First-principles data

Crystal; System; Method; Remark; ΔPE at 1.3 fs [eV]; ΔPE at 8.9 fs [eV]; ΔPE at 16.6 fs [eV]; ΔPE at 24.4 fs [eV]; ΔPE at 33 fs [eV]; ΔPE at 39.2 fs [eV]
bare Ge(100)-p(2×2) surface with asymmetric dimers; one impact of a neutral 15 eV Ar atom, normal incidence, b = 1.00 Å and 1.57 Å to Ge atoms at 1.6 Å and 3.0 Å below the top respectively, T_s = 0 K, depth counted from the highest atom of the host, positive below; r2SCAN molecular dynamics; one trajectory, not a mean; -0.03; 0.01; 0.35; 1.75; 5.29; 7.33